PBE gives HfTiNbN3 (space group P3m1) (-2.4% biaxial strain in the (0001) plane, other dimensions held) an average nearest-neighbor distance ⟨dNN⟩ of 2.150 Å and a min. N–1NN distance of 2.094 Å.
HSE06@PBE predicts that β-N4Si3 (+1.5% uniaxial deformation along [0001]) has a calculated E_gap of 5.4 eV. When unstrained N4Si3 (amorphous) is measured, the band gap is 5.0 eV (298 K).
PBEsol gives Co4GaRe2Tl (space group R-3m) (remark: not the ground state; doubtful: it includes the strain energy of another functional's geometry) a formation energy per atom of 0.3 eV per atom.
r2SCAN gives ordered Ta0.375Nb0.625N (space group P3m1) (biaxial ε∥ = -3%, (0001) plane) a strain perpendicular to the (0001) plane of 1.137 %.